[r²SCAN+rVV10] F-covered monoclinic HfO2(-111), 18.3 F atoms/nm², reaction Hf(OCH3)3* + F* → Hf vacancy + HfF(OCH3)3(g) at a top Hf atom (originally bonded to 6 F; already out on the surface, 6.3 Å from its lattice site), rebuilt surface, 1.31 nm² simulation cell (remark: not checked against measurements; includes a rearrangement of the surface; the surface has many rebuilt forms, and lower ones may exist; the surface is metastable, as it has a lower form): desorption energy of the etch product = 3.52 eV
[HSE06-D3(BJ)//r²SCAN+rVV10] six-coordinate site of α-AlF3(01-12), reaction Al(hfac)2* + F* → Al vacancy + AlF(hfac)2(g) at a top Al atom (originally bonded to 6 F), 1.92 nm² surface cell (remark: not checked against measurements; a state may be metastable): desorption energy of the etch product = 4.74 eV
[ωB97M-V//r²SCAN+rVV10] HfF4(100) with one added HfF4 unit, reaction HfI4* → HfI4(g) at the added Hf atom (originally bonded to 6 F), 1.52 nm² cell (remark: not checked against measurements): desorption energy of the etch product = 1.46 eV
[HSE06-D3(BJ)//r²SCAN+rVV10] SnF4(001), reaction SnH4* → Sn vacancy + SnH4(g) at a top Sn atom (originally bonded to 6 F), 1.65 nm² surface cell (remark: not checked against measurements; a state may be metastable): desorption energy of the etch product = 2.67 eV